DFT-LDA predicts that a neutral Ra-on-Ca antisite in Ra2CaPtO6 [Fm-3m] (40-atom cell) has a D(E) averaged from about 0.4 eV below to about 0.4 eV above EF of 0.652 states/eV per atom.

hybrid DFT (HSE06) gives MgZn6Se5Te2 [R3m] a theoretical largest gap near EF of 1.245 eV and a theoretical electronic gap between occupied and empty levels of 1.245 eV.

hybrid DFT (HSE06) predicts that the (10-10) surface plane of ZnTi3N [P63/mmc] (4.9 Å film) has a theoretical band gap of 0.00 eV.

hybrid DFT (HSE06) gives a neutral Se vacancy (site 2 of 7) in MgZn6Se7 [R3m] (42-atom cell, from the pure elements) (remark: doubtful: it includes the strain energy of another functional's geometry) an E_f of 3.74 eV.

rMS-RPBEl predicts that a (100) film of CoRh2Se6 (about 9 Å thick (on the ordered crystal's own axes)) (remark: doubtful: the average over energy may be far from the value at the Fermi level itself, and can even change the other way) has a D(E) averaged from about 0.2 eV below to about 0.2 eV above EF of 0.623 states/eV per atom.

DFT (PBEsol) predicts that the (100) surface plane of Fe2Y3B2N3 [I4/mmm] (3.4 Å film) has a D(E) averaged from about 0.2 eV below to about 0.2 eV above EF of 0.492 states/eV per atom and a largest single-site spin moment (m_max) of 2.011 Bohr magnetons.

DFT (PBEsol) predicts that Ti_i^0 in VTi2ZrS8 [P-1] (36-atom cell, from the pure elements) has an E_f of -4.30 eV.

optPBE-vdW predicts that Ba4SbI5 [C2/m] has a theoretical lowest direct bandgap of 1.454 eV.